DFT results

r2SCAN, against HSE06's band edges gives the point defect Ar(i) in tetragonal As4 Hg1 Mg1 Si2 (I-4, tetragonal) a donor transition level below the conduction band minimum of 0.57 eV and a distance of the deepest charge transition level from the closer band edge of 0.57 eV.